crystal & symmetry & case & theory & remark & result \\
\hline
beta-Si3N4 & P63/m & Ti on Si's site next to interstitial H, charge 0, spin 1/2, about Cs symmetry, nucleus: Ti with 5 N at 1.91 to 2.54 Å and 1 H at 2.32 Å, part of the defect and with the most spin & r2SCAN on HSE06 geometries & - & net spin on the atom (in its Voronoi cell) 0.835 electrons \\
(0001)-oriented LaF$_{3}$ surface & - & reaction La* + 3 F* + HCl(g) → La vacancy + LaF2Cl(g) + HF(g) at a top La atom (originally bonded to 9 F), 1.33 nm² supercell & rev-vdW-DF2//r2SCAN+rVV10 & r2SCAN+rVV10 missed its lab check on which materials etch & overall reaction energy per atom removed 5.39 eV \\